DFT results

crystal & symmetry & functional & result \\
\hline
monoclinic K$_{2}$Mg$_{2}$Nb$_{4}$O$_{13}$ & C2/m & DFT-r2SCAN & hole effective mass along b 3.0 m0; effective hole mass along a direction tilted 2° from the c axis 11 m0; hole eff. mass (2° from bc-plane normal) 36 m0 \\
monoclinic CaMn$_{8}$O$_{16}$ & Pc & DFT-HSE06 & computed energy band gap 1.8 eV \\